Relaxed structures from a DFT study of interstitial O at the As core of the Lomer edge dislocation in GaAs (F-43m)

They can include metastable forms and reference structures, such as a clean host or a free molecule. Learned potentials proposed many of the starting structures, and made any amorphous part.

The defect in the dipole's cell (As280Ga280O), relaxed in r2SCAN:
561
Lattice="19.9079 -20.1493 -2.0116 19.9108 20.1493 1.9971 0 0 16.0337" pbc="T T T"
Ga 19.988 -17.987 0.005
As 22.074 -16.554 -0.005
As 18.176 -16.417 0.032
Ga 24.437 -12.28 -0.008
Ga 20.453 -12.23 -0.002
Ga 16.544 -12.145 -0.004
Ga 12.631 -11.986 -0.008
As 26.514 -10.883 -0.009
As 18.53 -10.755 -0.005
As 22.464 -10.8 -0.007
As 10.616 -10.679 -0.005
As 14.637 -10.682 -0.006
Ga 8.632 -6.678 -0.003
Ga 12.596 -6.676 -0.005
Ga 16.495 -6.567 -0.006
Ga 20.364 -6.477 -0.008
Ga 24.374 -6.467 -0.009
Ga 28.456 -6.388 -0.011
Ga 32.565 -6.389 -0.012
As 10.613 -5.364 -0.004
As 6.727 -5.226 -0.003
As 14.501 -5.227 -0.005
As 18.351 -5.039 -0.007
As 22.313 -5.028 -0.008
As 26.35 -4.975 -0.01
As 34.681 -4.991 -0.012
As 30.504 -4.871 -0.01
Ga 9.404 -1.242 -0.004
Ga 11.835 -1.243 -0.004
Ga 5.573 -0.825 -0.001
Ga 15.673 -0.824 -0.006
Ga 32.929 -0.807 -0.01
Ga 37.461 -0.774 -0.013
Ga 1.586 -0.735 0
Ga 19.68 -0.744 -0.007
Ga 23.704 -0.698 -0.008
Ga 27.787 -0.615 -0.01
O 34.271 0.453 0.075
Ga 32.249 2.606 1.942
As 19.56 -19.398 1.996
Ga 22.272 -15.133 2.002
Ga 18.337 -15.038 2.038
As 24.357 -13.732 1.998
As 20.364 -13.637 2.014
As 16.466 -13.529 1.996
Ga 18.528 -9.362 1.999
Ga 22.457 -9.359 1.998
Ga 26.497 -9.396 1.996
Ga 10.616 -9.336 1.999
Ga 14.624 -9.335 1.998
As 8.606 -8.021 2.001
As 12.622 -8.018 1.999
As 16.575 -7.935 1.999
As 20.468 -7.9 1.997
As 24.465 -7.925 1.996
As 28.505 -7.881 1.996
Ga 10.614 -4.031 2
Ga 6.844 -3.866 2.002
Ga 14.385 -3.866 2
Ga 18.156 -3.627 1.997
Ga 22.123 -3.598 1.997
Ga 26.211 -3.519 1.994
Ga 34.802 -3.541 1.991
Ga 30.483 -3.407 2.017
As 8.79 -2.513 2
As 12.439 -2.516 2.001
As 5.122 -2.215 2.002
As 16.107 -2.216 1.998
As 20.043 -2.149 1.997
As 24.049 -2.118 1.994
As 32.743 -2.111 2.043
As 36.975 -2.129 1.997
As 28.209 -2.025 1.993
Ga 8.194 1.909 2.003
Ga 13.049 1.908 1.999
Ga 4.077 2.102 2.007
Ga 17.175 2.097 1.997
Ga 21.184 2.146 1.997
Ga 25.12 2.208 1.996
Ga 28.769 2.71 2.01
As 10.62 3.107 2.001
As 6.256 3.471 2.003
As 14.99 3.466 1.999
As 19.091 3.584 1.998
As 23.059 3.638 1.997
As 26.747 3.949 2.003
As 34.27 3.889 1.972
As 30.549 4.255 1.986
Ga 8.602 7.718 2.002
Ga 12.633 7.716 2
Ga 16.709 7.864 1.999
Ga 20.701 7.899 1.997
Ga 24.593 8.009 1.996
Ga 28.512 8.165 1.993
As 10.617 9.241 2.001
As 14.629 9.264 2
As 18.687 9.336 1.998
As 22.607 9.397 1.996
As 26.504 9.467 1.995
Ga 24.643 13.584 1.995
Ga 16.763 13.675 1.999
Ga 20.773 13.673 1.997
As 18.82 15.12 1.998
As 22.785 15.111 1.997
Ga 36.072 2.333 2.074
Ga 19.952 -17.998 4.002
As 22.048 -16.563 4.001
As 18.078 -16.504 4.002
Ga 24.435 -12.28 4.002
Ga 20.455 -12.227 4.016
Ga 16.537 -12.146 3.999
Ga 12.632 -11.986 4.001
As 26.513 -10.884 4.001
As 18.527 -10.758 4.002
As 22.465 -10.797 4.006
As 10.617 -10.68 4.003
As 14.635 -10.679 4.003
Ga 8.633 -6.679 4.005
Ga 12.595 -6.677 4.003
Ga 16.494 -6.566 4.003
Ga 20.363 -6.477 4.002
Ga 24.375 -6.464 3.999
Ga 28.453 -6.394 4.007
Ga 32.574 -6.387 4
As 10.613 -5.364 4.004
As 6.728 -5.227 4.006
As 14.501 -5.227 4.004
As 18.351 -5.039 4.002
As 22.313 -5.029 4.001
As 26.352 -4.974 3.999
As 34.689 -4.984 4.002
As 30.502 -4.884 4.015
Ga 9.399 -1.24 4.005
Ga 11.832 -1.241 4.005
Ga 5.556 -0.824 4.007
Ga 15.676 -0.824 4.002
Ga 1.544 -0.741 4.006
Ga 19.688 -0.744 4.001
Ga 23.723 -0.699 3.999
Ga 37.323 -0.69 3.991
Ga 27.811 -0.622 3.997
Ga 33.209 -0.625 3.985
As 7.752 0.529 4.006
As 13.48 0.527 4.003
As 3.682 0.696 4.007
As 17.551 0.693 4.001
As 21.581 0.744 4
As 25.617 0.817 3.999
As 35.439 0.832 3.974
As 29.274 1.342 3.994
As 31.762 1.342 3.994
Ga 10.619 4.632 4.006
Ga 6.41 4.912 4.009
Ga 14.83 4.908 4.003
Ga 18.881 5.007 4.002
Ga 22.847 5.053 4.001
Ga 26.669 5.315 4.006
Ga 34.362 5.279 3.976
Ga 30.532 5.564 3.987
As 8.586 6.215 4.007
As 12.652 6.213 4.005
As 16.793 6.411 4.003
As 20.81 6.476 4.002
As 24.656 6.637 4.003
As 28.521 6.827 3.995
As 32.539 6.828 3.993
Ga 10.612 10.743 4.006
Ga 14.64 10.753 4.004
Ga 18.687 10.781 4.003
Ga 22.61 10.79 4
Ga 26.515 10.813 3.999
As 16.676 12.217 4.004
As 20.669 12.25 4.001
As 24.564 12.215 3.999
As 12.625 12.268 4.006
Ga 19.004 16.548 4.006
Ga 22.979 16.525 4.001
As 21.091 18.005 3.997
As 19.555 -19.402 6.005
Ga 18.294 -15.093 6.006
Ga 22.26 -15.138 6.005
As 20.333 -13.667 6.005
As 24.348 -13.737 6.003
As 16.475 -13.52 6.007
Ga 18.523 -9.364 6.007
Ga 22.461 -9.352 6.005
Ga 26.497 -9.397 6.006
Ga 10.616 -9.338 6.008
Ga 14.623 -9.334 6.007
As 8.608 -8.021 6.01
As 12.621 -8.018 6.008
As 16.574 -7.934 6.007
As 20.465 -7.902 6.006
As 24.468 -7.921 6.004
As 28.506 -7.884 6.008
Ga 10.614 -4.032 6.009
Ga 6.845 -3.866 6.01
Ga 14.385 -3.866 6.008
Ga 18.158 -3.626 6.005
Ga 22.127 -3.596 6.004
Ga 26.218 -3.519 6.002
Ga 34.831 -3.52 6
Ga 30.519 -3.365 6.002
As 8.791 -2.513 6.009
As 12.439 -2.515 6.009
As 5.122 -2.216 6.011
As 16.108 -2.215 6.006
As 20.046 -2.149 6.005
As 24.055 -2.118 6.003
As 36.992 -2.115 5.995
As 28.22 -2.023 6.002
As 32.83 -2.025 5.998
Ga 8.184 1.908 6.011
Ga 13.049 1.908 6.007
Ga 4.056 2.099 6.012
Ga 17.178 2.096 6.005
Ga 21.19 2.145 6.005
Ga 25.127 2.205 6.004
Ga 35.925 2.203 5.991
Ga 28.791 2.679 6
Ga 32.26 2.677 6
As 10.617 3.105 6.009
As 6.243 3.467 6.011
As 14.992 3.465 6.007
As 19.095 3.583 6.006
As 23.066 3.636 6.005
As 26.768 3.931 6.003
As 34.282 3.928 5.997
As 30.526 4.273 5.999
Ga 8.601 7.718 6.011
Ga 12.633 7.716 6.009
Ga 16.709 7.864 6.007
Ga 20.701 7.899 6.006
Ga 24.592 8.011 6.007
Ga 28.513 8.164 5.999
As 10.617 9.241 6.011
As 14.63 9.264 6.009
As 18.687 9.336 6.007
As 22.606 9.398 6.006
As 26.505 9.466 6.002
Ga 24.645 13.583 6.004
Ga 16.764 13.677 6.009
Ga 20.775 13.672 6.006
As 18.824 15.119 6.009
As 22.787 15.111 6.005
Ga 19.952 -17.999 8.009
As 22.047 -16.563 8.008
As 18.078 -16.505 8.01
Ga 24.433 -12.282 8.006
Ga 20.453 -12.23 7.997
Ga 16.536 -12.147 8.015
Ga 12.632 -11.986 8.014
As 26.511 -10.888 8.006
As 18.526 -10.758 8.011
As 22.463 -10.799 8.003
As 10.617 -10.68 8.014
As 14.634 -10.68 8.011
Ga 8.633 -6.679 8.014
Ga 12.596 -6.677 8.012
Ga 16.495 -6.566 8.012
Ga 20.364 -6.476 8.008
Ga 24.378 -6.464 8.008
Ga 28.465 -6.38 8.007
Ga 32.581 -6.379 8.006
As 10.614 -5.364 8.013
As 6.728 -5.227 8.014
As 14.501 -5.226 8.012
As 18.352 -5.038 8.01
As 22.315 -5.028 8.008
As 26.356 -4.972 8.007
As 34.694 -4.976 8.005
As 30.523 -4.857 8.006
Ga 9.398 -1.24 8.013
Ga 11.832 -1.24 8.013
Ga 5.554 -0.824 8.015
Ga 15.676 -0.824 8.011
Ga 1.541 -0.741 8.016
Ga 19.689 -0.744 8.01
Ga 23.725 -0.699 8.008
Ga 37.323 -0.698 8.003
Ga 27.816 -0.622 8.007
Ga 33.235 -0.622 8.004
As 7.75 0.528 8.015
As 13.48 0.528 8.011
As 3.678 0.695 8.016
As 17.553 0.693 8.009
As 21.584 0.744 8.009
As 25.62 0.816 8.008
As 35.433 0.82 8.002
As 29.28 1.342 8.005
As 31.767 1.339 8.004
Ga 10.617 4.631 8.013
Ga 6.404 4.91 8.015
Ga 14.831 4.907 8.011
Ga 18.883 5.006 8.01
Ga 22.849 5.052 8.009
Ga 26.678 5.304 8.006
Ga 34.374 5.302 8.004
Ga 30.526 5.572 8.005
As 8.582 6.212 8.014
As 12.651 6.211 8.012
As 16.794 6.41 8.011
As 20.812 6.475 8.009
As 24.663 6.629 8.007
As 28.516 6.833 8.006
As 32.536 6.831 8.004
Ga 10.615 10.744 8.015
Ga 14.642 10.753 8.013
Ga 18.688 10.781 8.011
Ga 22.61 10.792 8.009
Ga 26.517 10.811 8.007
As 16.678 12.218 8.013
As 24.565 12.213 8.007
As 12.629 12.269 8.016
As 20.669 12.251 8.011
Ga 22.982 16.524 8.009
Ga 19.012 16.556 8.01
As 21.094 18.003 8.008
As 19.559 -19.399 10.016
Ga 22.271 -15.134 10.007
Ga 18.332 -15.044 9.979
As 24.356 -13.733 10.01
As 20.36 -13.641 9.999
As 16.466 -13.53 10.019
Ga 18.528 -9.362 10.013
Ga 22.457 -9.359 10.01
Ga 26.497 -9.398 10.008
Ga 10.616 -9.337 10.018
Ga 14.624 -9.335 10.016
As 8.607 -8.021 10.018
As 12.622 -8.019 10.016
As 16.576 -7.935 10.015
As 20.468 -7.9 10.013
As 24.466 -7.925 10.01
As 28.506 -7.884 10.005
Ga 10.614 -4.031 10.017
Ga 6.845 -3.866 10.018
Ga 14.385 -3.865 10.016
Ga 18.158 -3.626 10.014
Ga 22.127 -3.597 10.013
Ga 26.218 -3.519 10.012
Ga 34.832 -3.52 10.009
Ga 30.519 -3.365 10.011
As 8.791 -2.513 10.017
As 12.439 -2.515 10.017
As 5.122 -2.216 10.02
As 16.108 -2.215 10.015
As 20.046 -2.149 10.014
As 24.055 -2.118 10.013
As 36.992 -2.115 10.011
As 28.22 -2.023 10.012
As 32.83 -2.026 10.009
Ga 8.184 1.908 10.019
Ga 13.049 1.908 10.015
Ga 4.056 2.099 10.021
Ga 17.178 2.096 10.014
Ga 21.189 2.145 10.013
Ga 25.126 2.205 10.013
Ga 35.924 2.204 10.013
Ga 28.791 2.679 10.01
Ga 32.259 2.677 10.008
As 10.616 3.105 10.017
As 6.242 3.467 10.019
As 14.991 3.465 10.016
As 19.095 3.583 10.014
As 23.065 3.636 10.013
As 26.767 3.932 10.01
As 34.281 3.928 10.011
As 30.526 4.274 10.011
Ga 8.601 7.716 10.017
Ga 12.634 7.715 10.016
Ga 16.71 7.863 10.015
Ga 20.701 7.898 10.013
Ga 24.593 8.01 10.008
Ga 28.513 8.164 10.014
As 10.617 9.239 10.017
As 14.63 9.262 10.016
As 18.688 9.335 10.015
As 22.607 9.397 10.011
As 26.505 9.466 10.012
Ga 24.645 13.583 10.011
Ga 16.766 13.68 10.016
Ga 20.773 13.675 10.014
As 18.823 15.125 10.015
As 22.787 15.111 10.013
Ga 19.986 -17.988 12.006
As 22.072 -16.554 12.014
As 18.165 -16.426 11.985
Ga 24.437 -12.28 12.014
Ga 20.453 -12.231 12.013
Ga 16.544 -12.145 12.018
Ga 12.632 -11.986 12.023
As 26.514 -10.884 12.014
As 18.53 -10.755 12.018
As 22.464 -10.8 12.015
As 10.616 -10.679 12.022
As 14.637 -10.682 12.02
Ga 8.633 -6.679 12.022
Ga 12.596 -6.677 12.021
Ga 16.495 -6.567 12.019
Ga 20.364 -6.477 12.017
Ga 24.375 -6.466 12.015
Ga 28.454 -6.393 12.007
Ga 32.575 -6.386 12.011
As 10.614 -5.364 12.021
As 6.728 -5.227 12.022
As 14.502 -5.227 12.02
As 18.352 -5.039 12.018
As 22.314 -5.029 12.017
As 26.351 -4.976 12.015
As 34.69 -4.984 12.007
As 30.504 -4.882 11.999
Ga 9.399 -1.24 12.021
Ga 11.832 -1.241 12.021
Ga 5.555 -0.824 12.024
Ga 15.676 -0.824 12.019
Ga 1.543 -0.741 12.027
Ga 19.688 -0.744 12.018
Ga 23.722 -0.699 12.018
Ga 37.323 -0.69 12.015
Ga 27.81 -0.622 12.016
Ga 33.21 -0.623 12.019
As 7.752 0.529 12.024
As 13.48 0.527 12.02
As 3.682 0.696 12.026
As 17.551 0.693 12.018
As 21.581 0.744 12.017
As 25.616 0.817 12.018
As 35.437 0.83 12.03
As 29.273 1.343 12.016
As 31.761 1.342 12.014
Ga 10.619 4.631 12.021
Ga 6.409 4.911 12.021
Ga 14.83 4.908 12.02
Ga 18.881 5.007 12.018
Ga 22.847 5.053 12.017
Ga 26.668 5.315 12.007
Ga 34.361 5.279 12.032
Ga 30.531 5.564 12.023
As 8.586 6.213 12.021
As 12.652 6.212 12.021
As 16.793 6.411 12.019
As 20.81 6.476 12.018
As 24.655 6.637 12.012
As 28.52 6.827 12.017
As 32.538 6.829 12.016
Ga 10.615 10.744 12.02
Ga 14.642 10.753 12.019
Ga 18.688 10.78 12.018
Ga 22.611 10.789 12.016
Ga 26.515 10.813 12.016
As 16.678 12.217 12.018
As 20.67 12.249 12.017
As 24.564 12.214 12.016
As 12.629 12.269 12.018
Ga 22.982 16.524 12.018
Ga 19.013 16.556 12.019
As 21.095 18.003 12.019
Ga 36.056 2.323 13.939
As 19.618 -19.381 14.022
Ga 22.275 -15.133 14.021
Ga 18.328 -15.048 14.023
As 24.359 -13.731 14.02
As 20.36 -13.645 14.022
As 16.474 -13.521 14.024
Ga 18.528 -9.362 14.023
Ga 22.458 -9.359 14.02
Ga 26.498 -9.396 14.019
Ga 10.615 -9.336 14.025
Ga 14.625 -9.336 14.024
As 8.606 -8.02 14.026
As 12.622 -8.019 14.024
As 16.576 -7.935 14.024
As 20.468 -7.901 14.022
As 24.465 -7.925 14.02
As 28.505 -7.881 14.017
Ga 10.614 -4.031 14.025
Ga 6.845 -3.866 14.026
Ga 14.386 -3.866 14.024
Ga 18.156 -3.627 14.022
Ga 22.124 -3.597 14.02
Ga 26.212 -3.519 14.02
Ga 34.807 -3.542 14.018
Ga 30.485 -3.404 13.998
As 8.79 -2.513 14.025
As 12.439 -2.516 14.025
As 5.122 -2.215 14.029
As 16.107 -2.215 14.023
As 20.043 -2.149 14.022
As 24.049 -2.118 14.022
As 32.753 -2.105 13.966
As 36.977 -2.128 14.01
As 28.21 -2.024 14.021
Ga 8.193 1.909 14.026
Ga 13.049 1.908 14.024
Ga 4.075 2.102 14.026
Ga 17.175 2.097 14.022
Ga 21.183 2.146 14.021
Ga 25.119 2.207 14.021
Ga 28.766 2.71 13.999
As 10.62 3.106 14.025
As 6.254 3.47 14.026
As 14.99 3.466 14.024
As 19.091 3.584 14.022
As 23.059 3.638 14.021
As 26.745 3.95 14.01
As 34.266 3.891 14.036
As 30.544 4.257 14.024
Ga 8.602 7.718 14.025
Ga 12.634 7.716 14.025
Ga 16.709 7.864 14.023
Ga 20.701 7.899 14.022
Ga 24.593 8.009 14.019
Ga 28.512 8.165 14.019
As 10.617 9.241 14.025
As 14.63 9.264 14.024
As 18.687 9.336 14.023
As 22.607 9.397 14.02
As 26.504 9.467 14.02
Ga 24.644 13.584 14.02
Ga 16.765 13.676 14.023
Ga 20.775 13.671 14.021
As 18.824 15.118 14.019
As 22.786 15.111 14.022
Ga 32.244 2.61 14.063
As 7.763 0.53 16.032
As 13.479 0.528 16.028
As 3.709 0.701 16.034
As 17.547 0.694 16.026
As 21.57 0.746 16.026
As 25.592 0.815 16.025
As 35.926 1.052 16.03
As 31.603 1.254 16.02
As 29.169 1.389 16.021
Ga 10.62 4.632 16.03
Ga 6.412 4.912 16.032
Ga 14.83 4.908 16.028
Ga 18.881 5.007 16.027
Ga 22.846 5.054 16.026
Ga 26.672 5.311 16.024
Ga 34.376 5.29 16.022
Ga 30.525 5.565 16.023
As 8.588 6.215 16.03
As 12.652 6.213 16.029
As 16.793 6.411 16.028
As 20.809 6.476 16.026
As 24.658 6.634 16.024
As 28.518 6.83 16.023
As 32.538 6.824 16.021
Ga 10.613 10.743 16.029
Ga 14.64 10.752 16.029
Ga 18.687 10.78 16.028
Ga 22.61 10.789 16.025
Ga 26.515 10.813 16.024
As 16.676 12.217 16.028
As 20.669 12.25 16.026
As 24.564 12.214 16.024
As 12.626 12.268 16.028
Ga 19.006 16.547 16.023
Ga 22.979 16.525 16.026
As 21.092 18.006 16.03
